1. amorphous InGaZnO4 of low density (5.53 g/cm³), Ga atom (with a share of the trapped electrons; neighbours O at 1.81, 1.85 and 1.89 Å; nearest metal Zn at 2.59 Å; 1.56 Å from the defect) at an O vacancy (charge 0; the missing O was bonded to 1 In, 1 Ga and 1 Zn; nearest metals Ga at 1.6 Å, In at 1.8 Å, Zn at 1.9 Å, Zn at 3.1 Å and Zn at 3.1 Å): LAK ΔSCF on r2SCAN geometries (remark: not checked against measurements; a learned potential made the glass; includes a lasting rearrangement of the glass) Ga 2p XPS binding energy shift vs. the mean over Ga atoms in the defect-free film -0.64 eV
2. a-SiO2 with a surface OH coverage of 4.1 per nm², MoO2Cl2 adsorbed on a full inhibitor layer of pivalic acid (bound by tBuCOOH + OH* → C5H9O2* + H2O; 2.8 per nm²), less one molecule per cell,, in-plane cell area 1.45 nm², pressure of the gas 10 Pa: transition-state theory on ωB97M-V//r2SCAN+rVV10 (remark: not checked against measurements; one patch of a glass that a learned potential made; the slab has a lower form; with estimated vibrations) base-10 logarithm of the equilibrium fractional coverage of the intact adsorbate at 400 °C, without reactions -8.7